When sodium tetrafluoroberyllate (space group Fddd) is calculated with r²SCAN, the electronic permittivity is 1.78, the lowest optical vibration is 82 cm⁻¹, the highest vibration at Γ, with the longitudinal shift is 924 cm⁻¹ and the polar coupling factor 1/ε∞ − 1/ε0 is 0.348.
When CdInGaTe4 (space group I-4) is calculated with HSE06, the calculated band gap is 1.32 eV.
We ran HSE06 on PO2 (space group Fdd2) and found that its calculated band gap is 4.75 eV.
We ran PBEsol on Zr2B2S (space group P-6m2) and found that its resistivity at 300 K of a square wire 8 nm wide is 39.8 μΩ cm.
When AuCd3 (space group Pm-3m) is calculated with r²SCAN, the density is 11.24 g/cm³, the energy above competing phases is 62 meV/atom, the cohesive energy is 1.76 eV/atom and the states at Fermi level is 0.29 per eV per atom. When AuCd3 (Cu3P type, P63cm) is measured, the density is 10.88 g/cm³ (X-ray density, X-ray diffraction).
When CuThCl (space group P-3m1) is calculated with optB86b-vdW, the volume is 24.7 Å³/atom.
We ran r²SCAN on lithium scandium tetrafluoride (space group P2/c) and found that its volume is 11.2 Å³/atom.
We ran r²SCAN+rVV10 on BaPtP (space group P-6m2) and found that its formation energy is -1.18 eV/atom.
When CaSiP2 (space group I-42d) is calculated with r²SCAN, the net magnetic moment is 0.00 μB/atom.
When AgCdAl7 (space group P-3m1) is calculated with PBEsol, the density is 4.50 g/cm³ and the states at Fermi level is 0.38 per eV per atom.
When SrAcAlGeO6 (space group F-43m) is calculated with HSE06, the calculated band gap is 4.92 eV.
We ran r²SCAN on ScZrPS (space group P4/mmm) and found that its net magnetic moment is 0.00 μB/atom.
We ran r²SCAN on Zr2GeSb3 (space group P-4m2) and found that its phonon-limited resistivity at 300 K is 36.7 μΩ cm.
We ran r²SCAN on Mg2Pt3O8 (space group R-3m) and found that its density is 8.29 g/cm³, its energy above competing phases is 27 meV/atom and its cohesive energy is 4.67 eV/atom.
When TiSe3 (space group Pmmn) is calculated with r²SCAN, the density is 5.16 g/cm³, the energy above competing phases is 26 meV/atom and the cohesive energy is 4.01 eV/atom.
We ran r²SCAN on Sr7NiGe (space group P-6m2) and found that its formation energy is -0.20 eV/atom.